Computed values

With rev-vdW-DF2, we obtain for Cs<sub>2</sub>KTlF<sub>4</sub> (cesium potassium thallium fluoride) [Cm, no. 8] (remark: doubtful: it includes the strain energy of another functional's geometry) an energy of mixing ΔE<sub>mix</sub> (reference states: Cs<sub>3</sub>TlF<sub>4</sub> and K<sub>3</sub>TlF<sub>4</sub>, both in space group R3m) of 32.11 meV/atom.